First-principles data

Task: estimate the r2SCAN+U+rVV10 result for molybdenum(IV) oxide in R3m (at 600 K).
Answer: κ_lat 59 W/(m K), lattice thermal conductivity κ_pure of isotopically pure material 63 W/(m K), κ_ph with boundary scattering for 100 nm grains 32 W/(m K), phonon thermal diffusivity D_ph 18 mm²/s, isochoric volumetric heat capacity 3.32 MJ/(m³ K) and heat-capacity-weighted anharmonic linewidth-to-frequency ratio in percent 0.94